Simulation summary

## rhombohedral FeCdC2O6 (space group R-3), B dopant on a C site (BC), 1 in 8
DFT (r2SCAN) results
length of lattice vector a: 4.823 angstrom
unit-cell parameter c: 15.60 angstrom
average bond length at the dopant site (3 nearest neighbors): 1.379 angstrom
change in average atomic volume: -0.676 %

## tetragonal Pt7HfCa2P3 (space group I-4m2), neutral Ca on the Pt site (CaPt) (site 3 of 4), 26-atom cell, from the pure elements
hybrid DFT (HSE06) results
remark: doubtful: it includes the strain energy of another functional's geometry
energy of formation: 2.14 eV